Computed values

We ran r²SCAN on orthorhombic yttrium orthoaluminate and found that its temperature derivative of the valence band maximum energy at 300 K without thermal expansion is 0.30 meV/K, its fixed-lattice zero-point renormalisation of the valence band edge is 293 meV and its fixed-lattice ΔE_VBM(300 K) is 333 meV.
When wollastonite-type calcium metagermanate is calculated with r²SCAN, the slope of the CB edge energy vs. temperature at T = 300 K in a fixed cell is -0.41 meV/K, the ZPR_c at fixed lattice constants is -208 meV and the electron–phonon renormalisation of the conduction band minimum at 300 K with fixed lattice parameters is -277 meV.
We ran r²SCAN on wurtz-stannite Cu2CdSiSe4 and found that its slope of the CB edge energy vs. temperature at T = 300 K in a fixed cell is -0.11 meV/K, its ZPR_c at fixed lattice constants is -21 meV and its electron–phonon renormalisation of the conduction band minimum at 300 K with fixed lattice parameters is -45 meV.
When In6WO12 (R-3) is calculated with r²SCAN, the temperature derivative of the valence band maximum energy at 300 K without thermal expansion is 0.56 meV/K, the fixed-lattice zero-point renormalisation of the valence band edge is 357 meV and the fixed-lattice ΔE_VBM(300 K) is 461 meV.